Calculated properties

crystal  system  theory  remark  result
gaseous InMe2(OMe)  name: methoxodimethylindium  binary-encounter-Bethe (BEB) theory on G0W0 levels//ωB97X-D3(BJ)  this method missed its lab check  maximum total EI cross section 16.2 Å²
gaseous NiH(dmap)  name: (1-dimethylamino-2-propoxo)hydridonickel  binary-encounter-Bethe (BEB) theory on G0W0 levels//ωB97X-D3(BJ)  not checked against measurements  maximum total EI cross section 21.5 Å²; electron impact energy at maximum σ_ion 86 eV
gaseous CdCl  name: cadmium monochloride  binary-encounter-Bethe (BEB) theory on Hartree-Fock orbitals with an ωB97M-V threshold  this method missed its lab check  maximum total EI cross section 7.74 Å²
gaseous GeH2(NMe2)  name: (dimethylamido)dihydridogermanium  binary-encounter-Bethe (BEB) theory on G0W0 levels//ωB97X-D3(BJ)  this method missed its lab check  maximum total EI cross section 13.2 Å²